First-principles data

Within r2SCAN meta-GGA, a Cd-for-Li substitution (11-fold site) in CaLi<sub>4</sub>Sb<sub>2</sub> (R-3m) (1-in-28 replacement) is found to have a calculated widest gap near the Fermi level of 0.969 eV and a calculated gap between filled and empty levels of 0.000 eV. Within HSE06 hybrid DFT, a (110)-oriented surface of Zn<sub>5</sub>AgSc<sub>4</sub> (P4/mmm) (d<sub>slab</sub> = 4.6 Å) (remark: doubtful: it includes the strain energy of another functional's geometry) is found to have a surface energy of 1.3 J/m². Within DFT-LDA, a (11-20)-oriented surface of NiHfP (P6<sub>3</sub>/mmc) (d<sub>slab</sub> = 3.7 Å) is found to have a density of states within about 0.2 eV of the Fermi level of 0.838 states/eV per atom. Within r2SCAN meta-GGA, a (110)-oriented surface of FeRuZrSc (F-43m) (d<sub>slab</sub> = 11.1 Å) is found to have a density of states within about 0.2 eV of the Fermi level of 0.810 states/eV per atom, a spin polarisation near the Fermi level of -31.00 % and a largest spin moment on one atom of 2.549 μB. Within BEEF-vdW, a Cr-for-Nb substitution in NbZrTe<sub>4</sub> (P-3m1) (1-in-4 replacement) is found to have a density of states within about 0.4 eV of the Fermi level of 0.501 states/eV per atom, a spin polarisation near the Fermi level of 1.87 %, a net spin moment of the cell of 3.449 μB and a largest spin moment on one atom of 2.977 μB. A Sc-for-Ti substitution in MoTiHfSi<sub>6</sub> (P2) (1-in-4 replacement) was studied in DFT (PBEsol), where its density of states within about 0.4 eV of the Fermi level equals 0.300 states/eV per atom. Within r2SCAN meta-GGA, a (100)-oriented surface of Ti<sub>2</sub>HfSiO<sub>8</sub> (Imm2) (d<sub>slab</sub> = 9.6 Å) is found to have an electron affinity of 6.0 eV. A Te-for-Bi substitution (site 1 of 2) in Bi<sub>2</sub>ScNaO<sub>6</sub> (R3) (1-in-8 replacement) was studied in r2SCAN meta-GGA, where its lattice constant a equals 5.593 Å, its lattice constant c equals 15.53 Å, its mean distance from the doped site to its 6 nearest neighbours equals 1.955 Å and its change in volume per atom equals -0.103 %. A (110)-oriented surface of CuGdS<sub>2</sub> (P2<sub>1</sub>/c) (d<sub>slab</sub> = 9.3 Å) was studied in HSE12s, where its net magnetic moment equals 1.8 μB per atom. The (001) surface of Rb2TcBr2I4 (C2/m) (12.6 Å film) was studied in MS-B86bl (remark: doubtful: it includes the strain energy of another functional's geometry), where its surface energy equals 0.0 J/m². Sn<sub>4</sub>Si<sub>4</sub>C<sub>5</sub>Ge<sub>3</sub> (P1) was studied in r2SCAN meta-GGA, where its lattice constant a equals 3.595 Å, its lattice constant b equals 6.397 Å and its lattice constant c equals 12.16 Å. Within AM05, W (Pm-3n) is found to have a density of states within about 0.4 eV of the Fermi level of 0.431 states/eV per atom.